Computed values

The reaction Ga-O + H2O → Ga-OH + H-O of one molecule with one Ga-O bond in amorphous InGaZnO4 (at one 1.84 Å bond picked as typical, with the attacked Ga bonded to 4 O, and the leaving O to 2 Ga and 1 Zn at angles of 115° and 122° to the bond, before the molecule comes) was studied in r²SCAN+rVV10 (remark: a learned potential made the glass), where its Bader charge of the attacked Ga equals 1.90 e and its Bader charge of the leaving O equals -1.29 e.